- Ca₃P₂F in C2/c, no. 15: r2SCAN bulk modulus K 46 GPa
- Hf₆NiAs₂ in P6̄2m, no. 189: r2SCAN bulk modulus K 145 GPa
- NbNiRuCu in Pmmm, no. 47: r2SCAN bulk modulus K 230 GPa
- BaNiSc2S4 in Cmcm: r2SCAN bulk modulus K 82 GPa
- ScRh₂Zn in P4/mmm, no. 123: r2SCAN bulk modulus K 169 GPa
- CeGa in Cmcm: r2SCAN bulk modulus K 46 GPa
- BaSnTeO₆ in P312, no. 149: r2SCAN bulk modulus K 94 GPa
- Hf₂RhCu in P4/mmm, no. 123: r2SCAN bulk modulus K 165 GPa